Simulation summary

According to r2SCAN+rVV10, the reaction PH2* → PH* + H* (decomposition of an adsorbed fragment; the group's H moves to a surface Si atom that is two bonds from its site, and its P atom bonds to a surface Ge atom that is two bonds from its site) at the two atoms of one dimer (Si-PH2 and Si-H) on otherwise clean Si(001)-2×1 with one Ge atom occupying the closest equivalent top site that is not bonded to the site (2.36 nm² supercell) (remark: a bare dimer is flat rather than buckled in some state) has a ZPE contribution to the activation energy of -0.11 eV.
According to r2SCAN+rVV10, the etch step (*O)2SiF2 + H2O(g) → (*O)SiF2(OH) + *OH (H2O breaking the Si-O back bond) on OH-covered amorphous SiO2 (4.1 nm⁻²) (initial Si site coordination: 2 F at 1.58/1.58 Å + 2 O at 1.59/1.61 Å, A_cell = 1.45 nm²) (remark: one patch of a glass that a learned potential made; one site of one small amorphous model; the reference surface relaxed to a lower form; the surface is metastable, as it has a lower form) has a ZPE correction to E_a (from the adsorbed state) of -0.12 eV, a ZPE correction to E_TS (referenced to separated reactants) of -0.01 eV, a ΔZPE of adsorption before reaction of 0.11 eV and a ΔZPE of reaction (separated reactants → product) of 0.08 eV.
At the r2SCAN+rVV10 level, the reaction H* + H* → H2(g) (recombinative desorption) at the two atoms of one dimer (Si-H and Si-H) on hydrogen-covered silicon (001)-2×1 surface with its in-plane lattice parameter changed by +3.0% (2.51 nm² supercell) shows a ZPE contribution to the activation energy of -0.09 eV and a zero-point vibrational contribution to the energy of reaction to the separated products of -0.16 eV.